Computed values

Formula & System & Theory & Remark & Nuclear quadrupole coupling constant C_Q of ⁷¹Ga [MHz] \\
\hline
low-density amorphous structure of InGaZnO4 at 5.53 grams per cubic centimetre & Ga atom (bonded to 4 O; 3.88 Å from the defect) at an O vacancy holding two H (charge +2; as one H on metal and a hydroxyl; the missing O was bonded to 1 In and 2 Ga; nearest metals Ga at 1.7 Å, In at 2.2 Å, Ga at 2.5 Å, Zn at 3.0 Å and Ga at 3.5 Å) & LAK on r2SCAN geometries & such values missed their lab check; a learned potential made the glass & -10.3 \\